[harmonic transition-state theory on RPBE//rev-vdW-DF2] CH4(ads) → CH3(ads) + H(ads) over CH3-precovered (7.7 per nm²) Al/Co-terminated CoAl(110), 0.91 nm² cell (remark: the barrier may be too high, as the path starts above the reactants' lowest state; the program warned about an electronic state): log10 kf(200 °C) in s⁻¹ = -10.5, log10 kf(300 °C) in s⁻¹ = -7.1, log10 kf(400 °C) in s⁻¹ = -4.6, log10(reaction probability per collision from the gas) at 300 °C, site blocking by the layer ignored = -20.3
[HSE06 ΔSCF on r2SCAN+rVV10 geometries] (2×1)-reconstructed Si(100) surface with each dimer atom capped by one H, C atom (in C7H9Mn; bonded to 3 H and C) of the adsorbed product of the step Si-H* + Mn(EtCp)2 → Si-Mn(EtCp)* + EtCpH, coverage 0.85 per nm² (remark: not checked against measurements; the free molecule's spin state is unsure; the product may have lower forms): ΔEB(C 1s) relative to C bound to 4 H in CH4(g) = -0.95 eV
[DFT (r2SCAN)] interstitial O near the interface of amorphous HfO2 on amorphous InGaZnO4, 0.8 Å into the amorphous HfO2 from interface 2, bonded to 1 Hf + 1 In + 1 O at charge 0, bonded to 3 Hf + 1 In at charge -2 (remark: one site in one model; not converged with the cell's size; the same calculation in HSE06 missed its lab check): effective U for charge state -1 = -0.06 eV
[rev-vdW-DF2] uncovered (0001) face of ruthenium, band of the antisymmetric N-C stretch of CH3 bonded to N (mixed with the rock of CH3 bonded to N; one mode per cell) at the reacting site before the step NMe2* → NMe* + CH3* (earlier: NMe2 is adsorbed alone), 1.0 nm² cell (remark: not checked against measurements): infrared band strength per cell for out-of-plane polarisation = 0.0 km/mol